First-principles data

When the reaction chd* → cyclo[CH2CHCHCHCHCH]* + H* on Ru(0001) precovered with 1.9 (MeCp) per nm² (1.59 nm² cell, chd: 1,3-cyclohexadiene) is calculated with rev-vdW-DF2 (remark: this method missed its lab check on clean surfaces' barriers), the intrinsic activation energy of the surface step, from the adsorbed reactant is 0.17 eV.

We ran optB88-vdW//rev-vdW-DF2 on *Ir(CH2CHCH2)3 → *Ir(CH2CHCH2)2(CH2CCH2) + *H on CO*-precovered Ir(111), 5.6 CO* nm⁻² (surface cell area 1.61 nm²) (remark: the same calculation in rev-vdW-DF2 missed its lab check on clean surfaces' barriers; the barrier may be too low, as DFT didn't follow the whole path) and found that its intrinsic activation energy of the surface step, from the adsorbed reactant is 0.67 eV.

When the reaction SiH3N(CH3)2* → N(CH3)2* + SiH3* on Ni/Si-terminated NiSi(111) precovered with 1.9 (EtCp) per nm² (1.54 nm² cell) is calculated with optB88-vdW//rev-vdW-DF2 (remark: the same calculation in rev-vdW-DF2 missed its lab check on clean surfaces' barriers), the intrinsic activation energy of the surface step, from the adsorbed reactant is 0.31 eV.

When Al(C2H5)2(Cp)(ads) → Al(C2H5)(Cp)(ads) + C2H5(ads) on RuAl(110) with Al/Ru termination is calculated with RPBE//rev-vdW-DF2 (remark: an adsorbate's ring lies on the surface, and has nearly left its metal; the top lies below the separated reactants or products), the intrinsic activation energy of the surface step, from the adsorbed reactant is -0.03 eV.